Calculated properties

Compound & Space group & Case & Functional & Remark & Result \\
\hline
NbSi2 & P6222 & Cu on Si's site & optB86b-vdW on r2SCAN geometries & not checked against measurements & solution energy of Cu relative to bulk Cu and bulk Si 1.11 eV \\
a-In–Ga–Zn–O with cation ratio In:Ga:Zn = 4:1:1 & - & O atom (of a hydroxyl; neighbours In at 2.04 Å (which has 6 O), In at 2.10 Å (6 O); H at 1.025 Å; 1.02 Å from the defect) at interstitial H (charge -1; as a hydroxyl; nearest metals Zn at 2.5 Å, In at 2.5 Å, In at 2.7 Å, In at 2.8 Å and In at 3.0 Å) & HSE06 ΔSCF on r2SCAN geometries & a learned potential made the glass; metals trap two of the electrons, and in HSE06 such forms are almost never as stable as charge +1; includes a lasting rearrangement of the glass; without the cell's charged background, about 0.2 eV higher per unit of positive charge & ΔEB(O 1s) with respect to the pristine-film O average 0.46 eV \\
cubic tungsten mononitride & Pm-3m, #221 & Cd incorporated on the W sublattice & PBEsol on r2SCAN geometries & not checked against measurements & solution energy of Cd relative to bulk Cd and bulk W 4.35 eV \\
hydroxylated m-ZrO2(-111) with 4.5 bridging OH groups per nm² & - & reaction O-H* + ZrCp(NMe2)3 → O-Zr(NMe2)3* + CpH (first ligand exchange), lateral cell area of 1.33 nm² & r2SCAN+rVV10 & this method missed its lab check on barriers; a higher saddle may lie on the way; the saddle covers only a later part of the step; the saddle covers only part of the step & reverse reaction barrier relative to the adsorbed product state 0.69 eV \\
alpha-quartz SiO2 & P3221 & Cd on Si's site, charge -1, spin 1/2, about C1 symmetry, nucleus: Si with 4 O at 1.60 to 1.62 Å, 3.51 Å from the atom with the most spin & hybrid DFT (HSE06) & the isotropic part lacks core polarization & ²⁹Si isotropic hf coupling (Axx + Ayy + Azz)/3 2.04 MHz; silicon-29 dipolar hyperfine coupling constant (A∥ − A_iso)/2 -0.40 MHz \\
γ-InSe (R3m) doped with Sn on 2% of the In sites (3.4×10²⁰ cm⁻³) & - & bulk layered crystal, periodic array of neutral dopants, site beside 3 Se and 1 In (in its layer's upper half, along z), at the undoped r2SCAN+rVV10 lattice, site symmetry m, no spin-orbit coupling & r2SCAN on r2SCAN+rVV10 geometries & not checked against measurements; another form is close in energy, and other methods may prefer it; its carriers are neither clearly free nor bound; the conduction band edge is ill-defined & doping-induced shift of the lowest sublevel of the split conduction band edge (majority spin) -0.259 eV; spectral weight of the lowest level arising from conduction-band-edge splitting in the majority-spin channel 49 %; 2nd-lowest majority-spin CBM sublevel shift (doped minus undoped) 0.171 eV; spectral weight of the second-lowest level into which the conduction band edge splits, majority spin 49 % \\
gaseous i-C3F7I & - & name: heptafluoro-2-iodopropane & G0W0@ωB97X-D3(BJ)//ωB97X-D3(BJ) & - & binding energy of occupied level 1 counted down from the HOMO, degenerate levels counted once 10.8 eV; binding energy of occupied level 2 counted down from the HOMO, degenerate levels counted once 13.2 eV; binding energy of occupied level 3 counted down from the HOMO, degenerate levels counted once 14.1 eV; binding energy of occupied level 4 counted down from the HOMO, degenerate levels counted once 15.9 eV; binding energy of occupied level 5 counted down from the HOMO, degenerate levels counted once 16.3 eV; binding energy of occupied level 6 counted down from the HOMO, degenerate levels counted once 16.7 eV \\
attack by two HF(aq) on the SiN_x model cluster Si(NH2)F2-NHSiH3 with rupture of the Si–N bond & - & 3 additional explicit water molecules, 1 M preassociated etchant, associative pathway & r2SCAN-D4/SMD//B3LYP-D4 & this method missed its lab check & free energy of the product complex with respect to the isolated reactants at 25 °C -125.6 kJ mol⁻¹ \\
Ru(Me-amd)2(CO)2 adsorbed on Al-terminated RuAl(100) precovered with 22.3 Ru per nm² & - & 1.61 nm² cell, Me-amd: N,N'-dimethylacetamidinate & RPBE//rev-vdW-DF2 & the same calculation in rev-vdW-DF2 missed its lab check on clean surfaces; an adsorbed state may be short-lived; the search may have missed a lower arrangement of the layer & adsorption energy E_ads (negative = bound) -2.87 eV \\
Ge(001)-(2×1):H surface (termination intact outside the sites involved) & - & band of the symmetric Ge-B stretch of BH2 bonded to two Ge (one mode per cell) at the reacting site after the step B2H6(g) → BH3* + BH3(g) (at the two atoms of one dimer (bare Ge and bare Ge)), A_cell = 2.6 nm² & rev-vdW-DF2 & the product may have lower forms & ν̃_harm 412 cm-1 \\
SiClN(CH3)2* → N(CH3)2* + SiCl* on Si-terminated Mo5Si3(110) & - & - & r2SCAN+rVV10//rev-vdW-DF2 & the same calculation in rev-vdW-DF2 missed its lab check & barrier height from the adsorbed reactant to the transition state 1.01 eV \\
glassy Ga2O3 & - & O atom (bonded to 3 Ga at 1.83 to 1.87 Å), pristine, quenched model 5 & LAK on r2SCAN geometries & such values missed their lab check; a learned potential made the glass & ¹⁷O quadrupolar coupling constant C_Q 6.04 MHz \\
the reaction CH3C(CH2)(CH3)N* → CH3C(CH2)CH3* + N* on Mo(110) precovered with 23.2 B per nm² & - & 1.12 nm² cell & harmonic transition-state theory on optB88-vdW//rev-vdW-DF2 & the same calculation in rev-vdW-DF2 missed its lab check on clean surfaces' barriers & log10 of the forward rate constant in s⁻¹ at 200 °C 3.2; log10 of the forward rate constant in s⁻¹ at 300 °C 5.1; log10 of the forward rate constant in s⁻¹ at 400 °C 6.4; base-10 logarithm of the per-site reverse rate constant in s⁻¹ at 300 °C and unit coverages 1.9 \\
the reaction SiCl4* → SiCl3* + Cl* on Si-terminated CoSi2(111) precovered with 1.8 PF3 per nm² & - & 1.12 nm² cell & harmonic transition-state theory on RPBE//rev-vdW-DF2 & may be too fast, as any rise to the separated fragments isn't counted; the reactant is unbound in this method, so this means little & log10 of the forward rate constant in s⁻¹ at 200 °C -4.7; log10 of the forward rate constant in s⁻¹ at 300 °C -1.7; log10 of the forward rate constant in s⁻¹ at 400 °C 0.4 \\
*Si(CH3)3(OC(CH3)(CHC(CH3)(O))) → *acac + *Si(CH3)3 step on nickel (111) & - & acac: acetylacetonate & r2SCAN+rVV10//rev-vdW-DF2 & the same calculation in rev-vdW-DF2 missed its lab check & barrier height from the adsorbed reactant to the transition state 1.16 eV; apparent activation barrier, referenced to the gas-phase reactant -1.33 eV \\
aqueous-phase reaction of H2O2 with the titanium silicate model cluster Ti(OSiH3)2(OH)–OSiH3 that breaks the Ti–O bond but preserves the O–O bond & - & pathway with the entering group first bound to the metal, at 1 M etchant with 3 more explicit waters & r2SCAN-D4/SMD//B3LYP-D4 & this method missed its lab check; the change with temperature is unreliable; the metal has fewer neighbors than in many solids, so may react far more easily than its film; the metal may hold too few waters; ωB97M-V's barriers on metals are below measured ones; forms with a further bridge, which can be much lower, were left out & log10 of the per-bond transition state theory rate in s⁻¹ at 80 °C in 1 M etchant 7.7 \\
cubic titanium(IV) carbide & Fm-3m, #225 & migration of the S interstitial, stable configuration: substitutional S on the C sublattice plus the ejected C atom & DFT (r2SCAN) & not checked against measurements; the lowest interstitial has a host atom off its site, which may take a high barrier to reach; in the undisturbed crystal it would dissolve less, bind to vacancies much more strongly and perhaps move faster; a lower path may have been missed; reaching this path from the most stable site may cost more & migration energy for three-dimensional diffusion excluding zero-point energy 5.60 eV; ZPE-corrected migration barrier for 3D diffusion 5.59 eV \\
bare Cu(111) & - & reaction AlMe2* → AlMe* + Me* (further dissociation; following AlMe3 → AlMe2* + Me*; the grafted Al is bonded to three Cu of the surface), 0.88 nm² cell & RPBE//r2SCAN+rVV10 & not checked against measurements & reaction energy 0.49 eV \\
Sn segregated at the fcc Ir Σ5 (310)[001] symmetric tilt GB & - & replacing Ir, 1.07 solute atoms per nm² & LAK + Landauer transport & the same calculation in r2SCAN missed its lab check on pure metals' clean boundaries; may not be converged & segregation-induced change in GB specific resistance 0.018 fΩ m²; ASR (area-specific resistance) 0.838 fΩ m²; ⟨R⟩, average electron reflection probability 62.8 %; Landauer G/A 0.7493 ×10¹⁵ S/m² \\
Pca2₁ ZrO2 with Si on 3.12% and Ce on 3.12% of the cation sites & - & zero pressure, one Zr30SiCeO64 SQS & DFT (PBEsol) & not checked against measurements & ε∞ (mean) 5.55 \\
wurtzite gallium mononitride & P6_3mc, #186 & complex formed by Mn incorporated on the Ga sublattice and S incorporated on the N sublattice, q = 0, S = 5/2, approximate Cs symmetry & r2SCAN on HSE06 geometries & - & total spin population on the Ga atoms 0.14 electrons; total spin population on the Mn atoms 4.41 electrons; total spin population on the N atoms 0.36 electrons; total spin population on the S atoms 0.09 electrons \\
wurtzite aluminium nitride & P6_3mc, #186 & complex formed by Ge incorporated on the Al sublattice and Zr incorporated on the Al sublattice, charge -1, spin 1/2, about Cs symmetry, nucleus: Al with 4 N at 1.87 to 1.90 Å, 3.01 Å from the atom with the most spin, mean of 2 alike & DD-PBE0 on HSE06 geometries & the isotropic part lacks core polarization & isotropic ²⁷Al HFCC 7.07 MHz; ²⁷Al anisotropic hyperfine constant b (A∥ = a + 2b) 0.91 MHz \\
fluorinated monoclinic HfO2(001), with 7.6 bridging F per nm² & - & Si atom (bonded to 4 H) of intact adsorbed SiH4, coverage 0.95 per nm² & r2SCAN+rVV10 & one of several forms of this termination; the surface is metastable, as it has a lower form & distance from Si to its nearest bonded H neighbour 1.47 Å; longest Si–H bond 1.50 Å; vertical distance above the highest heavy atom of the adsorbate-free surface 2.0 Å \\
the aqueous conversion of [AsO2(C2O4)(OH)]²⁻ (tetrahedral, singlet, ligand bound by 1 carboxyl O) to [As(C2O4)(OH)5]²⁻ (octahedral, singlet, ligand bound by 1 carboxyl O) & - & balanced by liquid water; ligand, in any protonation state: oxalate & ωB97M-V/SMD//B3LYP-D4 with 12 explicit outer waters and a learned potential's vibrations & not checked against measurements; unsure by about 10 kJ/mol & standard-state Gibbs free energy change (25 °C) 27.0 kJ mol⁻¹ \\
cubic gallium monoarsenide & F-43m, #216 & Ni substituting for Ga at the Ga core of a 30° Shockley partial, Burgers vector 1/6⟨112⟩, line along ⟨110⟩, glide plane (111), core structure: glide set, with its core atoms paired along the line, one defect per 16.0 Å of line & HSE06 on r2SCAN geometries & the same calculation in r2SCAN missed its lab check in Si & Eb to the dislocation (Eb > 0 attractive), EF at midgap, q_core = 0, q_bulk = -1 0.38 eV; segregation energy to the dislocation for charge state 0, sign chosen so that positive means attraction 0.95 eV; segregation energy to the dislocation for charge state -1, sign chosen so that positive means attraction 0.03 eV \\
4H-carborundum & - & complex formed by O incorporated on the C sublattice and Sc incorporated on the Si sublattice, C_h–Si_k site pair, total magnetization 1 μ_B (q = 0) and 0 μ_B (q = -1) & DFT (r2SCAN) & this method missed its lab check & trap level Et − Ev (0/-) 2.28 eV; trap depth Ec − Et (0/-) 0.33 eV \\
hydroxylated α-Al2O3(0001), with 15.3 bridging OH per nm² & - & reaction O-H* + Mn(iPr-amd)2 → O-Mn(iPr-amd)* + HiPr-amd (first ligand exchange; iPr-amd = N,N'-diisopropylacetamidinato), 1.37 nm² cell & r2SCAN+rVV10 & a bond of the adsorbed molecule has already changed & ΔZPE_ads before reaction -0.04 eV \\
Si on C's site near the interface of nitrided SiO2 on the polar faces of 4H-SiC & - & 3.8 Å into the 4H-SiC from interface 1, the Si face, (0001), of 4H-SiC against nitrided SiO2, at a site bonded to 4 Si & hybrid DFT (HSE06) & one site in one model; this method missed its lab check & effective correlation energy U for defect charge q = +1 0.57 eV \\
cubic Ga3AlP4 & P-43m, #215 & H incorporated on the P sublattice, chemically ordered alloy & r2SCAN with HSE06 band edges & - & trap level Et − Ev (2+/0) 0.87 eV; trap depth Ec − Et (2+/0) 1.41 eV \\
c-elemental silicon & - & complex formed by a substitutional Pt impurity and a substitutional S impurity, charge +1, spin 1/2, about C1 symmetry, nucleus: Si with 4 Si at 2.35 to 2.37 Å, 5.97 Å from the atom with the most spin & DD-PBE0 on HSE06 geometries & - & spin density integrated over the atom's Voronoi cell 0.025 electrons \\
F-43m AlAs with [Si_Al] = 1.4×10²¹ cm⁻³ (6.25% of Al sites) & - & non-SOC calculation, ordered array of neutral impurities, host at its undoped r2SCAN lattice constants & TASK on r2SCAN geometries & not checked against measurements & ratio of free-electron concentration to dopant concentration 1 \\
InGaZnO4 with an amorphous structure & - & one N2 molecule, at one cell's bottleneck, in a ring of 4 In, 2 Zn and 6 O atoms, centred 1.84 Å from the nearest atom of the undisturbed glass, closest contact N to Zn 2.06 Å & r2SCAN on r2SCAN+rVV10 geometries & not checked against measurements; a learned potential made the glass; bonds of the glass change; a lower path may be missing & permeation activation energy EP (maximum along the most favorable pathway through the glass, measured from the free gas) 4.15 eV; ETS − E_min for diffusion (TS: highest point of the easiest path through the glass, min: lowest-energy site) 2.76 eV \\